Calculated properties

Compound & Case & Method & Remark & Shortest O–Al interatomic distance [Å] & Δδ$_{n}$ (normal expansion, relative to clean GB) [Å] \\
\hline
oxygen at a Σ5 (001) twist grain boundary in face-centered cubic aluminum & interstitial segregant, 2.51 atoms/nm² of boundary & r2SCAN & the solute changed the boundary's structure & 1.87 & 0.07 \\